{"formula": "(001) C₁₈H₁₀Cl₈CuF₄N₂S₂ surface", "sg": "P1̄", "case": "Cl (out of CCl) termination above H, H (out of CH), CuC (out of CuC₂), C (out of CH), N and C, from the bulk band edges", "xc": "DFT-HSE06", "electron affinity χ [eV]": 3.91}
{"formula": "(010) Rb₂Ag(SCN)₃ surface", "sg": "P2₁/c", "case": "Rb termination above N, from the bulk band edges", "xc": "DFT-HSE06", "electron affinity χ [eV]": 1.42}
{"formula": "(110) half-Heusler HfIrSb surface", "sg": "F4̄3m", "case": "HfIrSb termination above HfIrSb, from the bulk band edges", "xc": "DFT-r2SCAN", "electron affinity χ [eV]": 3.06}
{"formula": "GdAlO3", "sg": "Imma", "case": "(110) surface, ending in half a plane of GdO over O, from the bulk band edges", "xc": "DFT-HSE06", "electron affinity χ [eV]": 1.41}
{"formula": "La3Si6N11", "sg": "P4bm", "case": "(111) surface, ending in La over 2 N, from the bulk band edges", "xc": "DFT-r2SCAN", "electron affinity χ [eV]": 0.29}
{"formula": "AlVO4", "sg": "C2221", "case": "(100) surface, ending in Al over 2 O, from the bulk band edges", "xc": "DFT-HSE06", "electron affinity χ [eV]": 4.23}
{"formula": "magnesium tetraboride (MgB₄)", "sg": "Pnma", "case": "(101) surface, 2 B termination above B, from the bulk band edges", "xc": "DFT-HSE06", "electron affinity χ [eV]": 2.88}
{"formula": "(101) BaCaSi surface", "sg": "Pnma", "case": "Ba termination above Si, Ba and Ca, from the bulk band edges", "xc": "DFT-r2SCAN", "electron affinity χ [eV]": 1.96}
{"formula": "(011̄) In₄Sn₃O₁₂ surface", "sg": "P1", "case": "2 O termination above O, 2 O and InO, from the bulk band edges", "xc": "DFT-HSE06", "electron affinity χ [eV]": 5.35}
{"formula": "(0001) 6H-Ba₄Ta₂O₉ surface", "sg": "P6₃/m", "case": "a half layer of Ba termination above 3 O, from the bulk band edges", "xc": "DFT-HSE06", "electron affinity χ [eV]": -1.34}
{"formula": "(130) SrSnSiO₅ surface", "sg": "C2/c", "case": "2 O termination above O, from the bulk band edges", "xc": "DFT-r2SCAN", "electron affinity χ [eV]": 3.08}
{"formula": "(110) Cs₃MgH₅ surface", "sg": "I4/mcm", "case": "Cs termination above 2 H, from the bulk band edges", "xc": "DFT-HSE06", "electron affinity χ [eV]": 0.07}
{"formula": "(112) Ba₃Cu₂O₅ surface", "sg": "Immm", "case": "Cu termination above O, from the bulk band edges", "xc": "DFT-r2SCAN", "electron affinity χ [eV]": 3.49}
{"formula": "(112̄0) WZ gallium monoarsenide surface", "case": "GaAs termination above GaAs, from the bulk band edges", "xc": "DFT-r2SCAN", "electron affinity χ [eV]": 4.01, "lab value": "GaAs (F-43m): electron affinity 4.07 eV (p-type)"}
{"formula": "(101̄0) CaZn₇O₈ surface", "sg": "P3m1", "case": "CaZnO₂ termination above Zn₂O₂, from the bulk band edges", "xc": "DFT-r2SCAN", "electron affinity χ [eV]": 2.64}
{"formula": "potassium phosphinate (KH₂PO₂)", "sg": "C2/c", "case": "(110) surface, H termination above HPO, from the bulk band edges", "xc": "DFT-r2SCAN", "electron affinity χ [eV]": 0.74}
{"formula": "(010) Cu₆Zn₃Sn₃Se₄S₈ surface", "sg": "Cm", "case": "Cu₄S₄ (out of Cu₆S₆) termination above Zn₃Sn₃Se₄S₂, from the bulk band edges", "xc": "DFT-r2SCAN", "electron affinity χ [eV]": 5.22}
{"formula": "Zn2SeS", "sg": "R3m", "case": "(11-20) surface, ending in Zn2SeS over Zn2SeS, from the bulk band edges", "xc": "DFT-r2SCAN", "electron affinity χ [eV]": 3.93}
{"formula": "BaPtTeO6", "sg": "P312", "case": "(0001) surface, ending in half a plane of Ba over 3 O, from the bulk band edges", "xc": "DFT-r2SCAN", "electron affinity χ [eV]": 0.69}
{"formula": "K4Ti3S14", "sg": "C2/c", "case": "(20-1) surface, ending in half a plane of K2S4 over S, Ti, S, S, S, K, S, Ti, S, K, S, S, S, Ti, S, K2S4 and S, from the bulk band edges", "xc": "DFT-r2SCAN", "electron affinity χ [eV]": 3.52}
{"formula": "Ni2P2O7", "sg": "C2/m", "case": "(11-1) surface, ending in 2 O over P, from the bulk band edges", "xc": "DFT-HSE06", "electron affinity χ [eV]": 4.99}
{"formula": "(110) Mg₄MnTe₄Se surface", "sg": "I4̄", "case": "a half layer of Mg termination above Te, from the bulk band edges", "xc": "r²SCAN+rVV10", "electron affinity χ [eV]": 3.36}
{"formula": "(100) half-Heusler YNiBi surface", "case": "YBi termination above Ni, from the bulk band edges", "xc": "DFT-r2SCAN", "electron affinity χ [eV]": 3.02}
{"formula": "(101̄) Gd₃CI₃ surface", "sg": "P2₁/m", "case": "2 I termination above Gd, from the bulk band edges", "xc": "DFT-HSE06", "electron affinity χ [eV]": 3.33}
{"formula": "(101̄) C₁₈H₁₂F₄MnN₂O₆ surface", "sg": "P1̄", "case": "H (out of CH) termination above HO₂F (out of CH₂O₂F), F (out of CNF), C and 2 C, from the bulk band edges", "xc": "r²SCAN+rVV10", "electron affinity χ [eV]": 3.96}
{"formula": "(100) C₆H₈Cl₂CuN₂ surface", "sg": "C2/m", "case": "H₂Cl termination above 2 H, from the bulk band edges", "xc": "r²SCAN+rVV10", "electron affinity χ [eV]": 4.85}
{"formula": "CaBi2O4", "sg": "C2/c", "case": "(10-1) surface, ending in O over O and Ca2Bi2, from the bulk band edges", "xc": "DFT-r2SCAN", "electron affinity χ [eV]": 2.15}
{"formula": "(010) SrSi₇N₁₀ surface", "sg": "Pc", "case": "N termination above Sr, 2 Si and 2 N, from the bulk band edges", "xc": "DFT-r2SCAN", "electron affinity χ [eV]": 0.79}
{"formula": "(001) Bi₄Ru₂O₁₁ surface", "sg": "P1̄", "case": "a half layer of O termination above O, from the bulk band edges", "xc": "DFT-r2SCAN", "electron affinity χ [eV]": 5.27}
{"formula": "(210) perovskite potassium trifluoronickelate surface", "case": "a half layer of KF termination above NiF₂, from the bulk band edges", "xc": "r²SCAN+U", "electron affinity χ [eV]": 1.49}
{"formula": "(001) Ba₄ZrN₄ surface", "sg": "P1̄", "case": "Ba termination above BaN₂, from the bulk band edges", "xc": "DFT-HSE06", "remark": "The ionisation energy lies outside the usual range, so it may be wrong", "electron affinity χ [eV]": -0.55}
{"formula": "BaMg2Si2O7", "sg": "C2/c", "case": "(11-2) surface, ending in Ba over BaO and 4 O, from the bulk band edges", "xc": "DFT-HSE06", "electron affinity χ [eV]": 0.64}